Sn3Ge4Si3 in Imm2, (001)-plane biaxial strain: +1.5% | r²SCAN | calculated lowest direct bandgap 0.185 eV
CaTiPb2O6 in P4mm, on the lattice of BaTiPb2O6 | HSEsol | calculated lowest direct bandgap 2.583 eV
C6Cl2N4S2 in P21/c, at 6 GPa | rVV10 | calculated lowest direct bandgap 0.893 eV
Ga4AlBAs6 in P3m1, +2% biaxial strain in the (11-20) plane | r²SCAN (remark: doubtful: the gap is so narrow that the bands may be crossed or inverted) | calculated lowest direct bandgap 0.122 eV
SnTeS4 in P-1, (100)-plane biaxial strain: -1% | revM11 | calculated lowest direct bandgap 5.900 eV
C7H9NO2Se in P1, ε_[001] = +2.4%, uniaxial | TASK | calculated lowest direct bandgap 4.951 eV
Zn3In2Se6 in R3, +2.25% uniaxial strain along [11-20], other dimensions held | HSE06 | calculated lowest direct bandgap 1.856 eV | directionally averaged hole effective mass (harmonic mean) 0.409 mₑ | energy relative to the unstrained structure 2.626 meV per atom | uniaxial normal stress (compression negative) 1.504 GPa
Zn6SSe2Te3 in Pm | PBEsol | calculated lowest direct bandgap 0.900 eV
Cd3HgS4 in Amm2, -0.75% biaxial strain in the (010) plane | HSE06 | calculated lowest direct bandgap 1.771 eV | median energy of optical transitions 6.709 eV | energy relative to the unstrained structure 0.918 meV per atom | average in-plane normal stress (+ tensile, − compressive) -0.628 GPa
CsTlCu2I4 in I222 | r²SCAN | calculated lowest direct bandgap 2.920 eV
Be2Sn2P3Sb in C2 | GW (G0W0 from HSE06) | calculated lowest direct bandgap 1.294 eV
CdHg3S3Te in R3m | HSE06 | calculated lowest direct bandgap 0.519 eV